Calculated properties

With GGA-PBEsol, we obtain for the RbHgTlCl$_{6}$ (11-20) surface (P312) (slab thickness = 13.6 Å) a calculated smallest direct gap of 2.322 eV.